DFT results

[HSE06] hexagonal tungsten carbide in P-6m2, No. 187, +1.2% uniaxial strain along [1-100]: calculated E_gap = 0.0 eV; vs expt.: unstrained WC (P-6m2): band gap 0 eV (a metal, no gap)
[r2SCAN+rVV10] CaNiCoC2 in I-4m2, No. 119: average DOS within approximately ±0.2 eV of the Fermi level = 0.633 states/eV per atom
[PBEsol] Au4Cu3In in I4/mmm, No. 139, +2.4% uniaxial strain along [100]: volume per atom = 15 Å3/atom
[OFR2] Pt7Ni4 in P-1, No. 2: average DOS within approximately ±0.4 eV of the Fermi level = 1.349 states/eV per atom, spin polarization near the Fermi level = -38.12 %, maximum local spin moment = 0.828 μB
[r²SCAN] Pb3Sn2Se5 in I4/mmm, No. 139, +1% biaxial strain in the (001) plane: volume per atom = 29 Å3/atom
[EAM (force field)] NiCo6Ag in P4/mmm, No. 123 (remark: without LO-TO splitting): highest Γ-point phonon frequency = 294 cm^-1
[HSE06] Ba3GeAlSn2 in Imm2, No. 44, -1.5% uniaxial strain along [100]: calculated E_gap = 0.0 eV
[r²SCAN] TiSn3S6Se2 in C2, No. 5, -1.6% biaxial strain in the (100) plane: E_strain = 2.878 meV atom⁻¹, mean in-plane normal stress in the tension-positive convention = -1.172 GPa